Computed values

When a neutral calcium-site vacancy in CaCoH6Na (F-43m) (36-atom host supercell) is calculated with r2SCAN+SOC, the cell spin magnetic moment is 1.995 μ_B, the largest atomic spin magnetic moment is 0.576 μ_B and the max. abs. orbital moment on a single atom is 0.037 μ_B. When Cl substituting for S (site 5 of 6) in HgZn5S6 (P3m1) (1 in 24) is calculated with r²SCAN, the energy of substitution is 1.2 eV.